LAK on r²SCAN geometries gives an O atom (neighbours Ga at 1.86 Å (which has 4 O), Zn at 1.95 Å (4 O), In at 2.09 Å (3 O); 3.37 Å from the defect) at an O vacancy holding one H (charge 0; as H on metal; the missing O was bonded to 2 In and 1 Ga; nearest metals Ga at 1.6 Å, In at 2.3 Å, In at 3.2 Å, Ga at 3.3 Å and In at 3.6 Å) in amorphous InGaZnO4 of low density (4.75 g/cm³) (remark: a learned potential made the glass; this form is never the stable one in HSE06) a s-projected atomic spin population (PAW sphere) of 0.012 electrons and a np↑ − np↓ within the atomic PAW sphere of 0.066 electrons.